Relaxed structures from a DFT study of BH3 adsorbed on Ir(111) precovered with 21.3 B per nm²

They can include metastable forms and reference structures, such as a clean host or a free molecule. Learned potentials proposed many of the starting structures, and made any amorphous part.

A slab (B23H3Ir96), relaxed in rev-vdW-DF2 with the first 64 atoms held:
122
Lattice="10.9144 0 0 -5.4572 9.4522 0 0 0 30" pbc="T T F"
Ir 1.364 0.788 6
Ir 4.093 0.788 6
Ir 6.822 0.788 6
Ir 9.55 0.788 6
Ir 0 3.151 6
Ir 2.729 3.151 6
Ir 5.457 3.151 6
Ir 8.186 3.151 6
Ir -1.364 5.514 6
Ir 1.364 5.514 6
Ir 4.093 5.514 6
Ir 6.822 5.514 6
Ir -2.729 7.877 6
Ir 0 7.877 6
Ir 2.729 7.877 6
Ir 5.457 7.877 6
Ir 0 0 8.228
Ir 2.729 0 8.228
Ir 5.457 0 8.228
Ir 8.186 0 8.228
Ir -1.364 2.363 8.228
Ir 1.364 2.363 8.228
Ir 4.093 2.363 8.228
Ir 6.822 2.363 8.228
Ir -2.729 4.726 8.228
Ir 0 4.726 8.228
Ir 2.729 4.726 8.228
Ir 5.457 4.726 8.228
Ir -4.093 7.089 8.228
Ir -1.364 7.089 8.228
Ir 1.364 7.089 8.228
Ir 4.093 7.089 8.228
Ir 0 1.575 10.456
Ir 2.729 1.575 10.456
Ir 5.457 1.575 10.456
Ir 8.186 1.575 10.456
Ir -1.364 3.938 10.456
Ir 1.364 3.938 10.456
Ir 4.093 3.938 10.456
Ir 6.822 3.938 10.456
Ir -2.729 6.301 10.456
Ir 0 6.301 10.456
Ir 2.729 6.301 10.456
Ir 5.457 6.301 10.456
Ir -4.093 8.665 10.456
Ir -1.364 8.665 10.456
Ir 1.364 8.665 10.456
Ir 4.093 8.665 10.456
Ir 1.364 0.788 12.684
Ir 4.093 0.788 12.684
Ir 6.822 0.788 12.684
Ir 9.55 0.788 12.684
Ir 0 3.151 12.684
Ir 2.729 3.151 12.684
Ir 5.457 3.151 12.684
Ir 8.186 3.151 12.684
Ir -1.364 5.514 12.684
Ir 1.364 5.514 12.684
Ir 4.093 5.514 12.684
Ir 6.822 5.514 12.684
Ir -2.729 7.877 12.684
Ir 0 7.877 12.684
Ir 2.729 7.877 12.684
Ir 5.457 7.877 12.684
Ir 2.733 0.006 14.867
Ir -1.345 2.37 14.891
Ir 1.363 2.376 14.884
Ir 4.122 2.36 14.887
Ir 6.827 2.364 14.916
Ir -0.004 4.745 14.857
Ir 2.73 4.711 14.93
Ir 5.459 4.74 14.858
Ir 8.179 4.722 14.938
Ir -1.386 7.073 14.917
Ir 1.363 7.092 14.919
Ir 6.829 7.065 14.886
Ir 0.003 9.447 14.902
Ir 2.731 9.44 14.937
Ir 5.453 9.449 14.895
Ir 4.081 7.075 14.97
B 8.218 3.569 16.629
Ir 0.072 1.512 17.117
Ir 1.145 3.907 17.142
Ir 4.406 3.876 17.127
Ir -0.083 6.293 17.126
Ir -1.38 8.64 17.147
Ir -4.051 8.681 17.108
Ir 5.489 1.497 17.151
Ir 2.767 1.714 17.174
Ir -2.762 6.222 17.222
Ir 5.462 6.359 17.182
Ir 8.246 1.52 17.257
Ir 2.815 6.216 17.277
Ir 1.384 8.603 17.276
Ir 4.135 8.632 17.264
B 2.743 3.415 18.347
Ir -1.288 3.708 18.334
Ir 6.903 3.63 18.406
B 2.744 0.159 18.524
B 1.316 6.741 18.675
B 9.808 1.749 18.843
B 6.667 7.335 18.76
B 5.735 0.275 18.944
B 6.773 1.636 18.909
B 5.206 4.882 18.872
B 1.968 4.959 18.903
B 10.704 0.226 18.956
B 3.618 4.82 18.969
B 0.311 5.098 18.968
B 6.706 5.714 18.964
B 8.924 0.253 19.057
B -2.68 5.049 19.297
B -0.387 6.952 19.266
B -0.998 8.617 19.329
B -4.208 8.878 19.428
B 0.817 8.185 19.536
B -1.183 5.506 19.62
B 1.895 9.448 19.558
B -2.611 9.443 20.212
H -1.686 8.537 20.52
H -3.594 8.764 20.719
H 3.028 0.985 20.853

A slab (B22Ir96), relaxed in rev-vdW-DF2 with the first 64 atoms held:
118
Lattice="10.9144 0 0 -5.4572 9.4522 0 0 0 30" pbc="T T F"
Ir 1.364 0.788 6
Ir 4.093 0.788 6
Ir 6.822 0.788 6
Ir 9.55 0.788 6
Ir 0 3.151 6
Ir 2.729 3.151 6
Ir 5.457 3.151 6
Ir 8.186 3.151 6
Ir -1.364 5.514 6
Ir 1.364 5.514 6
Ir 4.093 5.514 6
Ir 6.822 5.514 6
Ir -2.729 7.877 6
Ir 0 7.877 6
Ir 2.729 7.877 6
Ir 5.457 7.877 6
Ir 0 0 8.228
Ir 2.729 0 8.228
Ir 5.457 0 8.228
Ir 8.186 0 8.228
Ir -1.364 2.363 8.228
Ir 1.364 2.363 8.228
Ir 4.093 2.363 8.228
Ir 6.822 2.363 8.228
Ir -2.729 4.726 8.228
Ir 0 4.726 8.228
Ir 2.729 4.726 8.228
Ir 5.457 4.726 8.228
Ir -4.093 7.089 8.228
Ir -1.364 7.089 8.228
Ir 1.364 7.089 8.228
Ir 4.093 7.089 8.228
Ir 0 1.575 10.456
Ir 2.729 1.575 10.456
Ir 5.457 1.575 10.456
Ir 8.186 1.575 10.456
Ir -1.364 3.938 10.456
Ir 1.364 3.938 10.456
Ir 4.093 3.938 10.456
Ir 6.822 3.938 10.456
Ir -2.729 6.301 10.456
Ir 0 6.301 10.456
Ir 2.729 6.301 10.456
Ir 5.457 6.301 10.456
Ir -4.093 8.665 10.456
Ir -1.364 8.665 10.456
Ir 1.364 8.665 10.456
Ir 4.093 8.665 10.456
Ir 1.364 0.788 12.684
Ir 4.093 0.788 12.684
Ir 6.822 0.788 12.684
Ir 9.55 0.788 12.684
Ir 0 3.151 12.684
Ir 2.729 3.151 12.684
Ir 5.457 3.151 12.684
Ir 8.186 3.151 12.684
Ir -1.364 5.514 12.684
Ir 1.364 5.514 12.684
Ir 4.093 5.514 12.684
Ir 6.822 5.514 12.684
Ir -2.729 7.877 12.684
Ir 0 7.877 12.684
Ir 2.729 7.877 12.684
Ir 5.457 7.877 12.684
Ir 2.742 0.007 14.869
Ir -1.342 2.373 14.884
Ir 1.374 2.382 14.894
Ir 4.094 2.359 14.931
Ir 6.822 2.37 14.912
Ir 0 4.739 14.868
Ir 2.73 4.708 14.932
Ir 5.458 4.74 14.876
Ir 8.181 4.716 14.921
Ir -1.382 7.066 14.915
Ir 1.366 7.09 14.915
Ir 6.822 7.052 14.855
Ir 2.73 9.448 14.934
Ir 5.447 9.448 14.881
Ir 0.005 9.451 14.901
Ir 4.078 7.075 14.967
B 8.206 3.624 16.648
Ir -4.064 8.672 17.013
Ir 0.079 1.518 17.088
Ir -0.059 6.286 17.124
Ir -1.373 8.64 17.09
Ir 5.486 1.494 17.164
Ir 8.249 1.558 17.249
Ir 1.207 3.888 17.16
Ir 4.378 3.863 17.165
Ir -2.741 6.253 17.201
Ir 5.475 6.355 17.178
Ir 1.4 8.613 17.241
Ir 4.137 8.646 17.247
Ir 2.825 6.219 17.285
Ir 2.789 1.576 17.429
Ir -1.263 3.769 18.311
B 2.754 3.392 18.428
Ir 6.918 3.702 18.412
B 1.334 6.769 18.664
B -3.994 7.426 18.651
B 9.799 1.815 18.808
B 10.701 0.296 18.918
B 6.8 1.706 18.896
B 1.978 4.959 18.922
B 5.218 4.952 18.879
B 5.79 0.343 18.954
B 3.629 4.834 18.997
B 0.328 5.169 19.017
B 6.694 5.844 19.017
B -2.422 9.378 19.015
B 8.962 0.286 19.051
B -4.09 9.241 19.156
B -2.678 5.11 19.287
B -0.334 6.98 19.305
B -0.92 8.644 19.264
B 7.392 0.044 19.536
B 0.821 8.25 19.49
B -1.182 5.554 19.624
